Formula, System, Functional, Remark, E_vac − E_VBM [eV]
AlN, "sheet, +1.6% biaxial strain in its plane", rev-vdW-DF2, -, 5.46
Sc2SeTe2, isolated sheet, PBEsol, -, 5.13
lead selenide (PbSe), isolated sheet, PBEsol, -, 4.42
As2S3, isolated sheet, PBEsol, -, 5.77
lead mercury bromide (PbHgBr4), isolated sheet, rSCAN, -, 7.06
MoSTe, "sheet, +2% uniaxial strain along a shortest lattice vector", PBEsol+D3(BJ), doubtful, 5.93
In3GaSe3S, "sheet, +1.2% biaxial strain in its plane", PBEsol, doubtful, 5.88
Bi3SbSe6, isolated sheet, r2SCAN+rVV10, doubtful, 5.90
W3MoS8, "sheet, +1% uniaxial strain in its plane, at right angles to a shortest lattice vector", PBEsol, -, 5.82
tin bismuth selenide (SnBi2Se4), isolated sheet, PBE, doubtful, 4.68
Sc2SSeTe, sheet, LAK, doubtful, 5.93
ZnS, sheet, HSE06, -, 6.76
BiSbSe3, sheet, LDA, -, 5.61
MoSSe, "isolated sheet, in-plane uniaxial ε = +1.6%, ⊥ shortest lattice translation", PBE, doubtful, 5.99
bismuth sulfide (Bi2S3), isolated sheet, LDA, -, 6.52
GaTe, "sheet, +1.5% biaxial strain in its plane", PBEsol, -, 5.30